At the MS-B86bl level, CaNiAgSi2 (space group I-4m2, no. 119) shows a density of states within about 0.2 eV of the Fermi energy of 0.513 states/eV per atom. According to DFT-LDA, ZrNi6Al (space group P4/mmm, no. 123) (+3% equibiaxial strain in (110)) has a density of states within about 0.2 eV of the Fermi energy of 0.793 states/eV per atom.